Computed values

Compound; Space group; Method; Ta-site bond length averaged over the 8 nearest neighbours [Å]
tantalum iron nickel sulfide (Ta₂FeNiS₂); Pm; DFT-PBE; 2.618
intermetallic Nb₂TaRe; P2/m; DFT-PBEsol; 2.792